{"compound": "rhombohedral Pb2Zn3S5", "space_group": "R3m, no. 160", "system": "at p = 6 GPa", "method": "HSE06", "lattice parameter a [Å]": 3.790, "lattice constant c [Å]": 54.69, "ρ_calc [g/cc]": 5.644, "average nearest-neighbor distance [Å]": 2.378, "distance from zinc to the closest atom in its first coordination shell [Å]": 2.274, "longest Zn bond length in the first coordination shell [Å]": 2.377}
{"compound": "hexagonal Zr3N", "space_group": "P6_322, no. 182", "method": "PBEsol", "remark": "doubtful: the average over energy may be far from the value at the Fermi level itself, and can even change the other way", "DOS within ~0.2 eV of E_F [states/eV per atom]": 0.692}
{"compound": "Ti4Rh4AsP3", "space_group": "P-43m", "method": "HSE06", "calculated E_g (direct) [eV]": 1.695, "median of the optical transition energies [eV]": 4.645}
{"compound": "cubic LiTiRhSn", "space_group": "F-43m, no. 216", "method": "PBEsol", "bulk modulus K [GPa]": 140}
{"compound": "hexagonal TiPdSi", "space_group": "P-62m, no. 189", "method": "HSEsol", "DOS within ~0.2 eV of E_F [states/eV per atom]": 0.382, "Hill shear modulus [GPa]": 86.62, "Hill Young's modulus E_H [GPa]": 226.1, "energy per atom referenced to the Pnma structure [meV per atom]": 47.90, "ν_VRH": 0.305, "speed of sound (longitudinal, polycrystalline) [km/s]": 6.616}
{"compound": "TiPtS4", "space_group": "P-3m1", "method": "HSE06+D3", "V/N [A^3/atom]": 19.4}
{"compound": "orthorhombic Ag3Al5", "space_group": "Pmmm, no. 47", "method": "r2SCAN", "lattice parameter a [Å]": 4.012, "lattice constant b [Å]": 4.050, "lattice constant c [Å]": 8.142, "ρ_calc [g/cc]": 5.755, "average nearest-neighbor distance [Å]": 2.847}
{"compound": "orthorhombic CrNi3", "space_group": "Pmmm, no. 47", "system": "+1.5% equibiaxial strain in (001)", "method": "LDA", "V/N [A^3/atom]": 10.3}
{"compound": "rhombohedral Ti3Te2Se", "space_group": "R32, no. 155", "system": "at the lattice parameters of Zr3Te2Se", "method": "r2SCAN", "calculated energy gap [eV]": 0.00}
{"compound": "monoclinic ordered Mg0.5Zn0.5S0.5Te0.25Se0.25", "space_group": "Pm, no. 6", "method": "r2SCAN", "calculated energy gap [eV]": 1.60}
{"compound": "tetragonal CaWO4 (calcium tungstate)", "space_group": "I4_1/a, no. 88", "system": "+2% equibiaxial strain in (100)", "method": "r2SCAN", "orientationally averaged effective hole mass (harmonic average) [m_0]": 2.163, "E_strained − E_unstrained [meV per atom]": 3.810, "average in-plane stress (σ_xx + σ_yy)/2 (tensile > 0) [GPa]": 2.593}
{"compound": "Ba3ZnTaNbO9", "space_group": "P3m1", "system": "on the lattice of Sr3ZnTaNbO9", "method": "HSE06", "average nearest-neighbor distance [Å]": 2.124, "mean Ba-site bond distance (CN = 12) [Å]": 2.841}
{"compound": "triclinic C12H16Cl2AuN4O8", "space_group": "P-1, no. 2", "method": "r2SCAN", "remark": "doubtful: it includes the strain energy of another functional's geometry", "ΔE_f [eV atom⁻¹]": -0.12}
{"compound": "monoclinic FeOCl (iron oxychloride)", "space_group": "P2/c, no. 13", "system": "at the lattice parameters of FeOBr", "method": "rVV10", "total magnetic moment per atom [μB/atom]": 0.00}
{"compound": "tetragonal Ba7Sc3N2", "space_group": "I4/mmm, no. 139", "method": "PET-MAD-S 1.6 (machine-learned potential)", "remark": "without LO-TO splitting", "highest optical phonon frequency at Γ [cm⁻¹]": 411}
{"compound": "monoclinic Sn3VN", "space_group": "C2/m, no. 12", "method": "PET-OMAD-S (machine-learned potential)", "remark": "doubtful: the cells may differ in a second way, such as a distortion that only some of them made, so their differences needn't come from the stated change", "ΔE_f [eV atom⁻¹]": -0.05}